DFT results

formula & space group & system & theory & remark & result \\
\hline
MnCo$_{2}$ & No. 227 & Fe incorporated on the Mn sublattice, site fraction 1/8 & r²SCAN & - & density of states within about 0.4 eV of the Fermi level 0.762 states/eV per atom; spin polarisation near the Fermi level -64.59 %; net spin moment of the cell 57.1 μB; largest spin moment on one atom 3.702 μB \\
BaMgGa$_{3}$(100) surface & No. 119 & 9.0 Å thick film & HISS & - & density of states within about 0.2 eV of the Fermi level 0.375 states/eV per atom \\
Y3Sc2AlN6 & C2/m & (010) surface, 4.9 Å film & PBEsol & - & work function 2.9 eV \\
ZrTaC2 & Pmmn & - & mBEEF & - & computed band gap 0.0 eV \\
Pt$_{3}$Ni$_{4}$(010) surface & No. 71 & 8.9 Å thick film & PBEsol & - & magnetic moment 0.6 μB/atom \\
InGa2Al3P6 & P3m1 & neutral P vacancy (next to 3 Al and 1 Ga), 48-atom cell, from the pure elements & PBEsol & - & formation energy 3.8 eV \\
In$_{3}$AlSbAs$_{3}$ & No. 38 & - & LAK & doubtful: it includes the strain energy of another functional's geometry & formation energy -0.4 eV/atom \\
Pt6Ni5Zn & Immm & (001) surface, 17.2 Å film & PBEsol & - & surface energy 2.4 J/m2 \\
V$_{2}$Sn & No. 139 & - & HSE12 & - & computed band gap 0.0 eV \\
MgZn3SeTe3 & Pmm2 & neutral Zn-on-Mg antisite, 32-atom cell & HSE06 & - & computed widest gap near the Fermi level 2.109 eV; computed gap between filled and empty levels 2.109 eV \\
CuFeI$_{4}$ & No. 5 & - & BEEF-vdW & - & largest spin moment on one atom 3.402 μB \\
Hf$_{8}$B$_{3}$C$_{5}$ & No. 139 & - & r²SCAN & - & formation energy -0.9 eV/atom \\
Ti$_{2}$MoAu(110) surface & No. 123 & 11.3 Å thick film & HSEsol & - & work function 4.3 eV \\
MoPt$_{2}$SiGe$_{2}$(010) surface & No. 26 & 9.3 Å thick film & r2SCAN+rVV10+SOC & - & computed band gap 0.0 eV \\
La$_{5}$PSb$_{4}$(100) surface & No. 139 & 9.0 Å thick film & LDA & doubtful: it includes the strain energy of another functional's geometry & surface energy 1.1 J/m2 \\
Sr$_{3}$Cu$_{2}$Ga$_{7}$(100) surface & No. 12 & 4.6 Å thick film & PBEsol & - & surface energy 0.8 J/m2 \\
Cs$_{2}$CaI$_{4}$ & No. 139 & - & OFR2 & - & computed widest gap near the Fermi level 3.927 eV; computed gap between filled and empty levels 3.927 eV \\
Y$_{3}$ScIn$_{2}$N$_{6}$ & No. 47 & - & PBEsol & - & longitudinal speed of sound in a polycrystal 7.043 km/s; transverse speed of sound in a polycrystal 4.122 km/s; elastic Debye temperature 575.2 K \\
SrCa$_{5}$S$_{6}$(010) surface & No. 12 & 6.0 Å thick film & HSE06 & - & computed band gap 2.3 eV \\
CsRbKCdF$_{5}$ & No. 44 & - & LDA & - & electron effective mass 0.47 m_e \\
potassium monoferrite & No. 122 & Mn incorporated on the Fe sublattice, site fraction 1/8 & r2SCAN+rVV10 & - & substitution energy -0.6 eV \\
Cs$_{2}$ScAgF$_{6}$(110) surface & No. 225 & 9.5 Å thick film & r²SCAN & - & surface energy 0.4 J/m2 \\
Mo$_{4}$C$_{3}$ & No. 160 & neutral Mo-site vacancy (site 2 of 4), Mo-rich case, periodic cell with 28 atoms & r²SCAN & - & formation energy 2.0 eV \\
Ti$_{11}$Sb$_{5}$ & No. 5 & neutral Ti-on-Sb antisite defect (site 2 of 2), 32-atom supercell & PBEsol & - & density of states within about 0.4 eV of the Fermi level 1.069 states/eV per atom \\